With r2SCAN, we obtain for the As$_\text{P}^{×}$ defect (site 4 of 6) in ordered In$_{0.5}$Ga$_{0.5}$P$_{0.75}$As$_{0.25}$ (space group P3m1) (48-atom cell) a mean radial shift ⟨Δr⟩ of the defect's first neighbours (negative if inward) of 0.062 angstrom and a greatest distance moved by any host atom of 0.063 angstrom. Calculations on P substituting for S (site 3 of 3) in TeS (space group P1) (1 in 12) with PBEsol yield a cell length a of 4.044 angstrom, a lattice constant b of 4.150 angstrom, a c of 10.43 angstrom, a mean nearest-neighbor distance d$_{NN}$ of the dopant site of 2.135 angstrom and a volumetric strain based on volume per atom of -2.178 %. Calculations on Mg$_{5}$LaAg$_{4}$ (space group P4/mmm) with PET-MAD-S 1.6 (machine-learned potential) yield a mean atomic volume of 20.2 Å3/atom. With PBEsol, we obtain for ZrFeCoIn (space group F$\bar{4}$3m) (remark: doubtful: the average over energy may be far from the value at the Fermi level itself, and can even change the other way) a DOS within ~0.4 eV of E$_{F}$ of 0.696 states/eV per atom. With HSE06, we obtain for a (1 1 0)-oriented surface of FeCo$_{4}$Pt$_{5}$ (space group Pmmm) (8.6 Å film) a total magnetic moment per atom of 1.41 Bohr magnetons per atom. Calculations on a (0 1 0)-oriented surface of CdHg$_{2}$SeTe$_{2}$ (space group Cmc2$_{1}$) (11.7 Å film) with vdW-DF2 yield a CBM depth below vacuum of 4.94 eV. With HISS, we obtain for a neutral Cu vacancy in HfTiNi2Cu2Ga2 (space group P-4m2) (32-atom cell) a DOS within ~0.4 eV of E$_{F}$ of 0.317 states/eV per atom. Calculations on Hf substituting for Bi in BiAlF6 (space group R-3) (1 in 4) with PBEsol yield a ΔE$_{sub}$ of -3.30 eV. With MS0, we obtain for ordered ScGa$_{0.5}$Al$_{0.5}$O$_{3}$ (space group R$\bar{3}$) a mean atomic volume of 10.3 Å3/atom. Calculations on Ti$_{6}$Ni$_{2}$N (space group C2/m) with HSE06 (remark: doubtful: it includes the strain energy of another functional's geometry) yield an E$_{form}$ of -0.64 eV per atom. Calculations on a (10$\bar{1}$0)-oriented surface of α-UO$_{3}$ (space group P$\bar{3}$m1) (19.5 Å film) with HSE06 yield a CBM depth below vacuum of 5.30 eV. Calculations on a (11$\bar{2}$0)-oriented surface of KVSe$_{2}$ (space group P6$_{3}$/mmc) (5.2 Å film) with HSE06 (remark: doubtful: the cells may differ in a second way, such as a distortion that only some of them made, so their differences needn't come from the stated change) yield a calculated energy gap of 1.31 eV. With r2SCAN, we obtain for the Te$_\text{S}$ defect (site 1 of 2) in Sc$_{4}$S$_{3}$ (space group Cmmm) (1 in 12) a DOS within ~0.4 eV of E$_{F}$ of 0.559 states/eV per atom. With r²SCAN+rVV10, we obtain for the Fe$_\text{Co}$ defect in CoNi$_{3}$Al$_{4}$ (space group P4/mmm) (1 in 8) a DOS within ~0.4 eV of E$_{F}$ of 0.386 states/eV per atom, a spin polarization P close to the Fermi level of 0.30 %, a total magnetic moment per cell of 9.566 μ_B and a maximum local spin moment of 1.171 μ_B. With PBEsol+DMFT, we obtain for Fe13Ge3 (space group Pm-3m) a largest lasting magnetic moment of any d shell in the paramagnetic regime of 2.422 μ_B and a max. instantaneous d moment of 2.653 μ_B. Calculations on the Ni$_\text{Si}$ defect (site 3 of 3) in ordered PdGe$_{0.25}$Si$_{0.75}$ (space group Pm) (1 in 12) with r2SCAN (remark: doubtful: the average over energy may be far from the value at the Fermi level itself, and can even change the other way) yield a DOS within ~0.4 eV of E$_{F}$ of 0.265 states/eV per atom. With HSE06, we obtain for the (100) surface of YMn2PN (space group Cmcm) (7.1 Å film) a work function of 3.29 eV. Calculations on a neutral Ag vacancy in Hf2ZrAgN (space group P4/mmm) (30-atom cell, from the pure elements) with r²SCAN+SOC (remark: doubtful: it includes the strain energy of another functional's geometry) yield an energy of formation of 2.91 eV. With MACE-MPA-0 (machine-learned potential), we obtain for RhNi2Pt2 (space group C2/m) a mean atomic volume of 13.7 Å3/atom. Calculations on the Nb$_\text{Zr}$ defect (site 1 of 2) in ordered Hf$_{0.5}$Zr$_{0.5}$SeTe (space group P3m1) (1 in 6) with rVV10 yield a ΔE$_{sub}$ of 1.87 eV. Calculations on a (0 0 1)-oriented surface of LaPtGe$_{2}$ (space group Cmcm) (8.8 Å film) with PBEsol yield a work function of 3.93 eV. Calculations on a (11$\bar{2}$0)-oriented surface of BaAuSn (space group P6$_{3}$/mmc) (9.4 Å film) with MS-PBEl yield a work function of 3.36 eV. With r2SCAN, we obtain for the Cu$_\text{i}^{×}$ defect in NiMoF$_{6}$ (space group R$\bar{3}$) (32-atom cell) a calculated HOMO-LUMO gap of 0.000 eV. With HSE06, we obtain for CsRbCa2Bi2 (space group P4mm) a calculated max. energy gap near E$_{F}$ of 1.451 eV and a calculated HOMO-LUMO gap of 1.451 eV. Calculations on the As$_\text{N}$ defect in CsBiN (space group C2/m) (1 in 8) with PBEsol yield a ΔE$_{sub}$ of 1.22 eV. With HSE06, we obtain for a (1 1 0)-oriented surface of WPt$_{2}$Ge$_{3}$ (space group Pmc2$_{1}$) (10.1 Å film) a calculated energy gap of 0.00 eV. Calculations on Mn$_{3}$Fe$_{3}$Co$_{2}$Ni$_{4}$ (space group P4mm) with r2SCAN yield a DOS within ~0.4 eV of E$_{F}$ of 0.805 states/eV per atom, a spin polarization P close to the Fermi level of -20.33 % and a maximum local spin moment of 3.409 μ_B. Calculations on the Vac$_\text{Ni}^{×}$ defect in NiCu$_{2}$Si (space group I$\bar{4}$m2) (32-atom cell) with r2SCAN yield a mean radial shift ⟨Δr⟩ of the defect's first neighbours (negative if inward) of -0.023 angstrom and a greatest distance moved by any host atom of 0.112 angstrom. With optB88-vdW, we obtain for Ta substituting for Cr in FrCrN2 (space group Fd-3m) (1 in 8) (remark: doubtful: it includes the strain energy of another functional's geometry) a ΔE$_{sub}$ of -1.35 eV. With rVV10, we obtain for HfZr2TiTe8 (space group P2/m) (remark: without LO-TO splitting) a maximum zone-center phonon frequency (no LO-TO splitting) of 213 1/cm. Calculations on a (0 1 0)-oriented surface of SrYAuSe$_{3}$ (space group P2$_{1}$/m) (6.1 Å film) with HSE12 yield a calculated minimum direct energy gap of 2.138 eV. With HSE06, we obtain for K$_{2}$AcBiSe$_{4}$ (space group P2/m) a calculated max. energy gap near E$_{F}$ of 2.359 eV and a calculated HOMO-LUMO gap of 2.359 eV.